Simulation summary

harmonic transition-state theory on optB88-vdW//rev-vdW-DF2 run on SiCl2(CH3)2* dissociation into SiCl2CH3* and CH3* on Ru(0001) (remark: the same calculation in rev-vdW-DF2 missed its lab check on barriers; the path may rise further; only an estimate, as no saddle converged; further bonds break past the saddle) finished: log10 of the forward rate constant in s⁻¹ (200 °C) = 9.2, log10 of the forward rate constant in s⁻¹ (300 °C) = 9.7, log10 of the forward rate constant in s⁻¹ (400 °C) = 10.0, log10 of the backward rate constant in s⁻¹ (300 °C, per site at unit coverages) = -0.4, log10 of the reaction probability per collision from the gas (300 °C) = -0.5
harmonic transition-state theory on optB88-vdW//rev-vdW-DF2 run on conversion of surface-bound cyclo[C(CHCH2)CHCHCHCHCH] to cyclo[C(CHCH)CHCHCHCHCH] by O adatoms, with OH* as co-product, on Mo(111) (remark: the same calculation in rev-vdW-DF2 missed its lab check on barriers) finished: log10 of the forward rate constant in s⁻¹ (200 °C, per site at unit coverages) = 2.7, log10 of the forward rate constant in s⁻¹ (300 °C, per site at unit coverages) = 4.5, log10 of the forward rate constant in s⁻¹ (400 °C, per site at unit coverages) = 5.8, log10 of the backward rate constant in s⁻¹ (300 °C, per site at unit coverages) = 10.0